Calculations on the reaction Mo(NtBu)2(NMe2)2 → Mo(NtBu)2(NMe2)* + NMe2* (Mo(NtBu)2(NMe2)2 = bis(tert-butylimido)bis(dimethylamido)molybdenum) on non-crystalline RuO2 skin on Ru(0001) carrying 3.8 OH groups per nm² (native oxide of ruthenium, modelled) (1.57 nm² surface unit cell) with r²SCAN+rVV10 (remark: one patch of a glass that a learned potential made) yield a dTS(Mo–N) of the bond cleaved in the reaction of 2.98 Å and a TS imaginary frequency (lower bound) of 165 cm-1.